First-principles data

Calculations on Mo/Si-terminated A15 Mo3Si(100) under a thin melt-quenched TiN layer (layer loading 44 atoms per square nanometre, mean of 2 model structures, 95 Å² cell in plane) with r2SCAN (remark: a learned potential made the layer) yield a mean Mo–N bond distance across the interface between added atoms and substrate of 2.19 Å, a mean Mo–Ti bond distance across the interface between added atoms and substrate of 3.06 Å, a mean Si–N bond distance across the interface between added atoms and substrate of 1.85 Å and a mean Si–Ti bond distance across the interface between added atoms and substrate of 2.69 Å.
Calculations on the bcc Mo(110) surface with randomly deposited N at a coverage of 8.0 atoms/nm² after annealing (averaged over 2 independent structures, in-plane cell area 112 Å²) with r2SCAN yield a mean Mo–N bond distance across the interface between added atoms and substrate of 2.02 Å.